Computed values

With LAK, we obtain for cubic ordered Sc₀.₇₅In₀.₂₅N [Pm-3m, cubic] (under biaxial strain of +1% in the (001) plane) an energy relative to the unstrained structure of 2.660 meV atom⁻¹ and an average in-plane stress (tensile positive) of 3.699 GPa.
With DFT (PBEsol), we obtain for Co2Al5 [P63/mmc] (-0.8% biaxial strain in the (11-20) plane) an electronic density of states near the Fermi level (within about 0.4 eV) of 0.284 states/eV per atom, an energy relative to the unstrained structure of 1.557 meV atom⁻¹ and an average in-plane stress (tensile positive) of -2.289 GPa.
With DFT-LDA, we obtain for tetragonal Pb₂Mg₂SSe₃ [P4mm, tetragonal] (under biaxial strain of -1.5% in the (110) plane) an energy relative to the unstrained structure of 5.775 meV atom⁻¹, an average in-plane stress (tensile positive) of -2.683 GPa and a harmonic mean of the directional hole effective masses of 0.402 m_e.
With TASK, we obtain for cubic ordered ZnS₀.₂₅Te₀.₇₅ [P-43m, cubic] a me* of 0.28 m_e.
Calculations on Cu2Cr3TaS8 [R-3m] (spins 120° order) with DFT-LDA yield an electronic density of states near the Fermi level (within about 0.4 eV) of 0.375 states/eV per atom, a maximum local spin moment of 2.316 Bohr magnetons and an energy relative to the ferromagnetically initialized state of 8.452 meV per Cr atom.
Calculations on trigonal WNb₂S₂Te₄ [P3m1, trigonal] with r2SCAN+D3(BJ) yield a mass density of 7.213 g/cm^3, a mean nearest-neighbour distance of 2.671 Å, a unit-cell parameter a of 3.449 Å, a unit cell dimension c of 21.09 Å and an average distance from the Nb site to its 6 nearest neighbors of 2.768 Å.
Calculations on SnMo3S6Te2 [P3m1] with rev-vdW-DF2 yield an electronic density of states near the Fermi level (within about 0.4 eV) of 0.136 states/eV per atom.
Calculations on monoclinic SnSiSSe₃ [P2₁/m, monoclinic] (keeping the SnGeSSe₃ lattice) with HSE12 yield a computed band gap of 1.65 eV.